{"compound": "Ni", "experiment": "saturation moment per atom 0.61 μB (fcc, 0 K)", "method": "revPBE", "magnetization M [μB/atom]": 0.7}
{"compound": "Co3Cu", "space_group": "P-3m1", "system": "(11-20)-plane biaxial strain: -1.5%", "method": "DFT-PBEsol", "magnetization M [μB/atom]": 1.2}
{"compound": "F4K2Mn", "space_group": "I4/mmm", "system": "uniaxially strained by +0.75% along [110]", "method": "DFT-PBEsol", "magnetization M [μB/atom]": 0.0}
{"compound": "MnPS3", "space_group": "C2/m", "system": "+2% biaxial strain in the (001) plane, other dimensions held", "method": "DFT (LDA)", "magnetization M [μB/atom]": 0.0}